{"compound": "PdSb2O6", "space_group": "P4_2/mnm", "method": "r²SCAN", "mean phonon frequency [cm⁻¹]": 375, "Debye temperature from the mean phonon frequency [K]": 719, "largest gap in the vibrational density of states (VDOS) [cm⁻¹]": 60, "zero-point energy [meV per atom]": 69.7, "cv at 298 K [J/(g K)]": 0.376}
{"compound": "Ag3PTe4", "space_group": "Pmn2_1", "system": "mobile electrons", "method": "HSE06+SOC", "(S²σ/τ)_max at T = 300 K subject to abs(S) ≥ 100 μV/K [×10¹⁰ W/(m K² s)]": 6.9}
{"compound": "beta-rubidium carbonate", "method": "r²SCAN", "dimensionless Fröhlich coupling strength for electrons": 4.78, "electron-polaron binding energy Eb [meV]": 160, "e⁻ polaron eff. mass [mₑ]": 2.1, "mean longitudinal optical phonon energy [meV]": 31}
{"compound": "Rb4PbO4", "space_group": "P-1", "system": "temperature: 300 K", "method": "r²SCAN", "percentage ratio of third-order to harmonic forces under classical thermal sampling": 25, "100 × τ_4ph⁻¹/τ_total⁻¹ for heat-carrying modes": 15, "percentage contribution of tunneling to thermal conductivity": 33}
{"compound": "BaGaCr2O8", "space_group": "P-3", "method": "r2SCAN+U", "remark": "has imaginary modes; without LO-TO splitting", "highest optical phonon frequency at Γ [cm⁻¹]": 955}
{"compound": "CaHg2", "space_group": "P6/mmm", "method": "r²SCAN", "thermal expansion coefficient along the a axis at 300 K [×10⁻⁶ K⁻¹]": 17.0, "thermal expansion coefficient along the b axis at 300 K [×10⁻⁶ K⁻¹]": 17.0, "lattice thermal expansion coefficient (1/c)(dc/dT) at 300 K [×10⁻⁶ K⁻¹]": 51.0}
{"compound": "SrGa2As2O7", "space_group": "R32", "method": "r²SCAN", "lattice vibrational free energy at 50 K [meV per atom]": 64, "lattice vibrational free energy at 100 K [meV per atom]": 61, "lattice vibrational free energy at 200 K [meV per atom]": 49, "lattice vibrational free energy at 298 K [meV per atom]": 28, "lattice vibrational free energy at 600 K [meV per atom]": -71, "lattice vibrational free energy at 1000 K [meV per atom]": -258}
{"compound": "wolframite-type indium niobate", "system": "temperature: 600 K", "method": "r²SCAN", "median mean free path of heat-carrying phonons [nm]": 15, "v_median of heat-carrying phonons [km s⁻¹]": 3.0, "median relaxation time of heat-carrying phonons [ps]": 4.5}